With HSE06 hybrid DFT, we obtain for Se on the O site (Se$_\text{O}$) in baddeleyite (ZrO$_2$) (charge +3, spin 1/2, on the O site with 3 Zr at a mean 2.09 Å, about C1 symmetry, nucleus: O with 4 Zr at 2.12 to 2.31 Å, 2.94 Å from the atom with the most spin) (remark: this charge is never the stable one) a principal component of A(¹⁷O) with the smallest absolute value of -2.67 MHz, a principal component of A(¹⁷O) with the second-largest magnitude of -2.71 MHz, an oxygen-17 hyperfine interaction tensor eigenvalue farthest from zero of -14.4 MHz and a core contribution to the ¹⁷O Fermi contact term of 3.09 MHz.
Calculations on an In atom (neighbours O at 2.06, 2.07, 2.12, 2.12 and 2.40 Å; nearest metal Ga at 3.17 Å; 3.98 Å from the defect) at an O vacancy with one H 2.4 Å away (charge 0; as H on metal; the missing O was bonded to 3 In and 1 Ga; the metals nearest to the vacant site are Ga at 1.6 Å, In at 2.3 Å, In at 2.5 Å, In at 3.6 Å and Ga at 3.8 Å) in amorphous indium gallium zinc oxide with an atomic ratio of In:Ga:Zn = 3:1:1 with HSE06 on r2SCAN geometries (remark: a learned potential made the glass; it may ionize in a larger cell; this form is never the stable one in HSE06) yield a local s spin magnetization inside the PAW sphere of 0.005 electrons, a p spin population ρ$_p$ inside the atom's PAW sphere of 0.003 electrons and a d-orbital spin population in the atom's PAW sphere of 0.000 electrons.
Calculations on an interstitial Au atom (Au$_\text{i}$) in GaN (charge +2, spin 1/2, about Cs symmetry, nucleus: Au with 2 N at 1.90 to 2.08 Å and 2 Ga at 2.33 to 2.42 Å, part of the defect, 1.9 Å from the atom with the most spin) with DD-PBE0 on HSE06 geometries yield a ∫(ρ↑ − ρ↓) dV over the atom's Voronoi cell of 0.106 electrons.
With PBEsol on r2SCAN+rVV10 geometries, we obtain for a shorted capacitor of polar (Pca21) HfO2 (001) between Ti-ended TiN(111) electrodes (8 cation planes thick, rock-salt TiN strained to fit the film, abrupt single-domain model, polarization counted from cubic fluorite, with 1/2 O removed for each outermost cation at its top interface, polarized away from the top interface) (remark: not checked against measurements) a top-interface CBO shift from the stoichiometric-interface value of 0.06 eV.